Simulation summary

Within DD-PBE0 on HSE06 geometries, Pt on Si's site next to interstitial C in diamond cubic Si (space group Fd-3m) (charge +1, spin 1/2, about Cs symmetry, nucleus: Si with 1 C at 1.81 Å and 3 Si at 2.34 to 2.39 Å, 1.81 Å from the atom with the most spin) (remark: the isotropic part lacks core polarization) is found to have an isotropic ²⁹Si hyperfine parameter A_iso of 23.6 MHz and an anisotropic ²⁹Si hyperfine constant b (A∥ = a + 2b) of 0.80 MHz.